DFT results

Task: estimate the r2SCAN+rVV10//rev-vdW-DF2 result for SiH₃Br on the (111) surface of molybdenum (remark: the same calculation in rev-vdW-DF2 missed its lab check).
Answer: E_ads (negative if bound) -2.33 eV and formation energy relative to SiH₄(g), HBr(g) and H₂(g) -3.10 eV

Task: estimate the PBE0-D3(BJ) on r2SCAN+rVV10 geometries result for the reaction Si-H + H2O → Si-OH + H2 of one molecule with one Si-H bond in Si-rich a-SiN:H with 13 at.% H (Si₅₂N₅₆H₁₆ model) (at one 1.48 Å bond picked as typical, with the attacked Si bonded to 1 H, 2 N and 1 Si, and the leaving H to 1 Si) (remark: not checked against measurements; the glass is a bond-switching model).
Answer: energy of the pre-reaction complex relative to the gas-phase molecule and the bare glass -0.15 eV

Task: estimate the transition-state theory on rev-vdW-DF2//r2SCAN+rVV10 result for the reaction [C6H6N]* + MoO2Cl2 → Cl* + [C6H6N]MoO2Cl at a full inhibitor layer of aniline (bound by aniline + OH* → C6H6N* + H2O; 3.4 per nm²), less one molecule per cell, on a-SiO₂ slab with 4.1 surface OH per nm² (in-plane cell area 1.45 nm², pressure of the gas 10 Pa) (remark: not checked against measurements; one patch of a glass that a learned potential made; the slab has a lower form; with estimated vibrations).
Answer: log10 of the site-normalized net reaction rate in s⁻¹ at 250 °C, with competing channels neglected -10.4, log10 of the site-normalized net reaction rate in s⁻¹ at 400 °C, with competing channels neglected -8.2 and log10 of the site-normalized net reaction rate in s⁻¹ at 550 °C, with competing channels neglected -6.7

Task: estimate the r2SCAN+rVV10 result for a freestanding ZrO₂ membrane with (100) faces and 6 cation layers, derived from the polar oIII polymorph (Pca2_1) (top and bottom surfaces each with 1 adsorbed NH₃ per 26 Å² cell, polar direction c) (remark: not checked against measurements).
Answer: average bond distance in metal layer 1 counting inward from the surface (mean of top and bottom) 2.133 Å, average bond distance in metal layer 2 counting inward from the surface (mean of top and bottom) 2.140 Å and average bond distance in metal layer 3 counting inward from the surface (mean of top and bottom) 2.145 Å

Q: What does ωB97X-D3(BJ) give for the gas-phase oxidative addition Ru(cod)(CO)2 + H2 → RuH2(cod)(CO)2 (cod: 1,5-cyclooctadiene)?
A: The entropy of the singlet transition state for step 2 of 2 relative to the separated reactants at 298 K and 1 bar is -131.5 J/(mol K) and the change in zero-point energy from the free reactants to the transition state of step 2 of 2 on the singlet surface is 13.9 kJ mol⁻¹.

Task: estimate the r2SCAN+rVV10 result for a top Hf atom (originally bonded to 6 F) carrying 3 Cl (the surface has 3 F fewer) on amorphous HfF4 (1.39 nm² cell) (remark: a state may be metastable; one site of one small amorphous model).
Answer: q_Bader(Hf) 2.65 e, net Bader charge of all ligands -1.82 e, outward movement of the Hf atom 0.06 Å, shortest bond distance from the Hf atom to the surface 2.04 Å and remaining back-bond count of the Hf atom to the surface 3

Task: estimate the rev-vdW-DF2 on r2SCAN+rVV10 geometries result for one He atom in amorphous AlN (at one cell's lowest site, centred 2.1 Å from the nearest atom of the undisturbed glass, closest contact He to Al 2.53 Å) (remark: not checked against measurements; a learned potential made the glass; bonds of the glass change).
Answer: ΔE_sol (free gas → dissolved state, negative if exothermic) 0.39 eV

Q: What does RPBE on rescaled r2SCAN geometries give for a free-standing 0.76 nm thick (111) film of CoSi in P2₁3 (asymmetric slab of 12 atomic layers, Co-terminated top surface cut 0.71 Å above the next Si layer, T = 300 K, transport along [101̄]) (remark: not checked against measurements; functionals differ widely on its moments)?
A: The width-normalised ballistic conductance for a chemical potential shift of -0.2 eV is 1.84 G₀/nm, the width-normalised ballistic conductance for a chemical potential shift of -0.1 eV is 2.41 G₀/nm, the width-normalised ballistic conductance for a chemical potential shift of +0.1 eV is 3.09 G₀/nm and the width-normalised ballistic conductance for a chemical potential shift of +0.2 eV is 2.09 G₀/nm.